We ran r2SCAN-D4/SMD//B3LYP-D4 with no outer waters and a literature proton hydration energy on the aqueous half-reaction [VOF3(OH)(H2O)]⁻ + e⁻ ⇌ [VOF3(OH)]²⁻ + H2O (remark: the same calculation in ωB97M-V/SMD missed its lab check; the method's mean absolute error on like measurements is 0.26 V) and found that its E°_red (vs. SHE) is -0.22 V.
When the aqueous half-reaction [Cu(NH3)5(H2O)]³⁺ + e⁻ ⇌ [Cu(NH3)5]²⁺ + H2O is calculated with ωB97M-V/C-PCM//B3LYP-D4 with no outer waters and a literature proton hydration energy (remark: the same calculation in ωB97M-V/SMD missed its lab check), the E°_red (vs. SHE) is 2.80 V.
We ran ωB97M-V/SMD//B3LYP-D4 with 12 explicit outer waters on the aqueous half-reaction [TiF3(OH)(H2O)2] + e⁻ ⇌ [TiF3(OH)(H2O)2]⁻ (remark: the method's mean absolute error on like measurements is 0.19 V) and found that its E°_red (vs. SHE) is -0.13 V.
We ran PBE0-D3(BJ)/SMD//B3LYP-D4 with no outer waters and a literature proton hydration energy on the aqueous half-reaction [WO3F(OH)]²⁻ + H2O + e⁻ ⇌ [WO2F(OH)3]³⁻ (remark: the same calculation in ωB97M-V/SMD missed its lab check; the method's mean absolute error on like measurements is 0.38 V) and found that its E°_red (vs. SHE) is -2.56 V.
We ran ωB97M-V/SMD//B3LYP-D4 with no outer waters on the aqueous half-reaction [MoO3F(H2O)]⁻ + H2O + H⁺ + e⁻ → [MoOF(OH)3(H2O)]⁻ (remark: this method missed its lab check; the method's mean absolute error on like measurements is 0.49 V) and found that its E°_red (vs. SHE) is 0.10 V.
We ran r2SCAN-D4/SMD//B3LYP-D4 with 12 explicit outer waters on the aqueous half-reaction [WOF3(H2O)2] + e⁻ ⇌ [WF3(OH)2(H2O)]⁻ (remark: the method's mean absolute error on like measurements is 0.30 V; a species may have a lower form) and found that its E°_red (vs. SHE) is -1.05 V.